Simulation summary

At the PET-OMat-S+D3(BJ) (machine-learned potential) level, rhombohedral Be2Cd2ZnTe5 (space group R3m) shows a bulk modulus of 48 GPa.